We ran harmonic transition-state theory on RPBE//rev-vdW-DF2 on the reaction Ru(cymene)(chd)* → Ru(cymene)* + chd* on Ru(0001) precovered with 5.0 O per nm² (1.59 nm² cell, chd: 1,3-cyclohexadiene, cymene: p-cymene) (remark: the barrier may be too high, as the path starts above the reactants' lowest state; the path may rise further; any barrier to entering the layer is left out; only an estimate, as no saddle converged; may be too fast, as any rise to the separated fragments isn't counted) and found that its log10 of the reaction probability per collision from the gas (300 °C, if the layer doesn't block it) is -28.8. We ran harmonic transition-state theory on optB88-vdW//rev-vdW-DF2 on the dissociation of adsorbed SiH(CH₃)₃ into adsorbed Si(CH₃)₃ and H on CH₃-precovered Mo(110) (7.1 CH₃ per nm²) (1.12 nm² cell) (remark: the same calculation in rev-vdW-DF2 missed its lab check on clean surfaces' barriers; any barrier to entering the layer is left out; may be too fast, as any rise to the separated fragments isn't counted) and found that its log10 of the reaction probability per collision from the gas (300 °C, if the layer doesn't block it) is -6.3.